Within r2SCAN+rVV10, ordered Ta₀.₈Nb₀.₂W (P4/mmm, no. 123) is found to have a density of states N(E) averaged over approximately EF ± 0.2 eV of 0.682 states/eV per atom.
the Y-Zn-In compound Y₄Zn₃In (R3̄m, no. 166) (biaxially strained by +2% in the (112̄0) plane) was studied in MGGAC, where its density of states N(E) averaged over approximately EF ± 0.2 eV equals 0.702 states/eV per atom.
the Pd-Cu compound Pd₅Cu (P4/mmm, no. 123) was studied in TM, where its density of states N(E) averaged over approximately EF ± 0.2 eV equals 1.750 states/eV per atom.
Al₂B₂N₃As (R3m, no. 160) was studied in TASK, where its density of states N(E) averaged over approximately EF ± 0.2 eV equals 0.054 states/eV per atom.
the Ti-Zn-Al compound TiZnAl (P6₃/mmc, no. 194) (+2% strain applied along the [11̄00] axis) was studied in DFT (PBEsol) (remark: doubtful), where its density of states N(E) averaged over approximately EF ± 0.2 eV equals 0.509 states/eV per atom.
Within TM, Bi₃Se₄ (bismuth selenide) (R3̄m, no. 166) (-1% strain applied along the [0001] axis) is found to have a density of states N(E) averaged over approximately EF ± 0.2 eV of 0.380 states/eV per atom.
BaRhCoSn2 (P4/nmm) was studied in DFT-LDA (remark: doubtful), where its density of states N(E) averaged over approximately EF ± 0.2 eV equals 0.857 states/eV per atom.
Zr₃S₂Se₂Te₂ (P3m1, no. 156) was studied in r2SCAN+D3(BJ), where its density of states N(E) averaged over approximately EF ± 0.2 eV equals 0.180 states/eV per atom.